Computed values

[r²SCAN] SrRhF7 (space group P21): largest atomic moment = 0.98 μB, magnetisation = 0.00 T, lead of parallel spins over the best other order = -4 meV per magnetic atom
[r²SCAN] Lu-Os-Be compound LuOs3Be2 (space group P6/mmm, No. 191), spin-restricted: shear modulus = 77 GPa, Young's modulus = 207 GPa
[r²SCAN+rVV10] F3Hg3O2Tl (space group Cm, No. 8): volume = 16 Å³/atom
[r²SCAN+rVV10] I2Mn2PtTe3 (space group P63/mmc, No. 194): largest atomic moment = 4.43 μB, magnetisation = 0.00 T, lead of parallel spins over the best other order = -87 meV per magnetic atom
[PBEsol] C2CaLiN (space group Cm, No. 8): volume = 12 Å³/atom
[r²SCAN+rVV10] HHoO2 (space group R3m, No. 160) (remark: 4f levels left out): calculated band gap = 5.0 eV
[r²SCAN] PbHgCdO4 (space group Pmc21): magnetic moment = 0.0 μB/atom
[r²SCAN] Li2Cu(CN)3 (space group P3m1): volume = 13 Å³/atom
[r²SCAN+rVV10] FeITe (space group Pmmn, No. 59): largest atomic moment = 3.52 μB, magnetisation = 0.00 T, size of the spin polarisation at Fermi level = 0.0 %, lead of parallel spins over the best other order = -140.5 meV per magnetic atom
[PBE] B2F7Li (space group C2, No. 5): formation energy = -2.9 eV/atom
[r²SCAN+rVV10] sodium bismuth oxide NaBiO2 (space group Fdd2, No. 43): density = 7.31 g/cm³, energy above competing phases = 37 meV/atom, cohesive energy = 3.82 eV/atom
[r²SCAN] HTT La2NiO4: density = 7.09 g/cm³, energy above competing phases = -1 meV/atom, cohesive energy = 6.38 eV/atom [experiment: La2NiO4 (Fmmm): density 7.02 g/cm³ (powder, 298 K, from literature cell parameters, X-ray density)]
[an independent-particle absorption spectrum (r²SCAN, shifted to G0W0's gap)] Cs3AlO3 (space group P21/c), gap: G0W0, wavelength: 589, thickness: 500: calculated height of the onset of absorption above the band gap = 0.51 eV, refractive index at 589 nm = 1.74, birefringence at 589 nm = 0.012
[r²SCAN+U] Ba2MoO4 (space group I4/mmm): density = 6.43 g/cm³, energy above competing phases = -17 meV/atom
[DD-r²SCANH with spin-orbit coupling] Zn5Te4S (space group I-4m2): excess of the least direct gap over the band gap by DD-r2SCANH = 0.00 eV
[r²SCAN] manganese nickel tin arsenide Mn2Ni2SnAs (space group I-42d, No. 122): largest atomic moment = 3.72 μB, magnetisation = 0.92 T, size of the spin polarisation at Fermi level = 32 %, lead of parallel spins over the best other order = 159 meV per magnetic atom